Computed values

rutile TiO2 in P42/mnm by DFT (PBE) => ΔE relative to Pbca 16.16 meV atom⁻¹